First-principles data

We ran revPBE0 on trigonal Cs2MoF6 (P-3m1, no. 164) (remark: doubtful: the cell's symmetry or starting geometry may have kept it from a lower structure) and found that its calculated width of the largest electronic gap close to E_F is 4.039 eV and its calculated highest occupied to lowest unoccupied eigenvalue gap is 3.123 eV.
We ran r2SCAN+D3(BJ) on Zn_Cd (q = 0) (site 1 of 2) in monoclinic MgCd2Zn3O6 (Pm, no. 6) (supercell of 24 atoms) and found that its calculated width of the largest electronic gap close to E_F is 0.930 eV and its calculated highest occupied to lowest unoccupied eigenvalue gap is 0.930 eV.
We ran r2SCAN on Ta_Bi in rhombohedral Bi2Te3 (sublattice concentration 1/14) and found that its calculated width of the largest electronic gap close to E_F is 0.660 eV and its calculated highest occupied to lowest unoccupied eigenvalue gap is 0.000 eV. Measurements on undoped Bi2Te3 (R-3m) find a band gap of 0.15 eV (300 K).
We ran r2SCAN on La substituting for Y in 2H-YCuO2 (P63/mmc) (1 in 8) and found that its calculated width of the largest electronic gap close to E_F is 2.845 eV and its calculated highest occupied to lowest unoccupied eigenvalue gap is 2.845 eV. Experiment gives undoped YCuO2 (phase not stated) an optical gap of 3.5 eV.